First-principles data

a-Ga-Zn-O (cation ratio Ga:Zn = 2:1), O atom (bonded to 3 Ga; 2.63 Å from the defect) at an O vacancy holding two H (charge +2; as one H on metal and a hydroxyl; the missing O was bonded to 2 Ga and 1 Zn; nearest metals Zn at 1.7 Å, Ga at 1.8 Å, Ga at 3.1 Å, Ga at 3.3 Å and Ga at 3.3 Å) by HSE06 on r²SCAN geometries (remark: such values missed their lab check; a learned potential made the glass; includes a lasting rearrangement of the glass) → quadrupole coupling C_Q of ¹⁷O 4.70 MHz
amorphous indium gallium zinc oxide with an atomic ratio of In:Ga:Zn = 2:1:3, O atom (bonded to 1 In, 1 Ga and 1 Zn; 3.99 Å from the defect) at an O vacancy holding two H (charge +2; as one H on metal and a hydroxyl; the missing O was bonded to 3 In and 1 Zn; nearest metals In at 2.0 Å, Zn at 2.3 Å, In at 2.4 Å, In at 2.8 Å and Zn at 2.8 Å) by r2SCAN (remark: such values missed their lab check; a learned potential made the glass) → quadrupole coupling C_Q of ¹⁷O 3.97 MHz, field-gradient asymmetry η 0.14
amorphous Ga-Zn oxide (Ga:Zn = 1:1), O atom (bonded to 3 Ga at 1.86 to 2.03 Å), defect-free, quenched sample 3 by r²SCAN with semicore states (remark: such values missed their lab check; a learned potential made the glass) → quadrupole coupling C_Q of ¹⁷O 5.60 MHz
a-In-Zn-O (cation ratio In:Zn = 1:5), O atom (bonded to 4 Zn; 2.85 Å from the defect) at an O vacancy holding two H (charge 0; as two H on metals; the missing O was bonded to 2 In and 2 Zn; nearest metals Zn at 1.9 Å, In at 2.2 Å, In at 2.5 Å, Zn at 2.7 Å and Zn at 3.6 Å) by LAK on r²SCAN geometries (remark: such values missed their lab check; a learned potential made the glass) → quadrupole coupling C_Q of ¹⁷O 2.48 MHz